DFT results

When Hf2Nb3N4 [P-3m1] is calculated with SevenNet-0 (machine-learned potential), the cell volume per atom is 12.2 Å^3/atom.
We ran AM05 on orthorhombic Ru2C [Pnnm] and found that its cell volume per atom is 11.1 Å^3/atom.
We ran HSE06 on tetragonal Ti8Mo [I4/mmm] and found that its cell volume per atom is 17.0 Å^3/atom.
When Hf3S4Te2 [P3m1] is calculated with LDA, the cell volume per atom is 22.9 Å^3/atom.